Task: estimate the r²SCAN result for Pd12PtSb3 (#123).
Answer: colour CIELAB (L*) 85, colour CIELAB (a*) -2, colour CIELAB (b*) 2 and colour CIELAB (C*) 3

Q: What does r²SCAN give for Zr3Fe2Si3 (#63)?
A: The volume is 16.0 Å³/atom.

Q: What does r2SCAN+rVV10 give for La4OsRhCl2 (#10)?
A: The field gradient Vzz (Rh) is -8.87 ×10²¹ V/m² and the field gradient's asymmetry (Rh) is 0.12.

Q: What does r2SCAN+rVV10 give for PdTaF6 (#12)?
A: The energy above hull is 96 meV/atom, the cohesive energy is 5.05 eV/atom, the density is 5.74 g/cm³ and the formation energy with spin-orbit coupling is -2.785 eV/atom.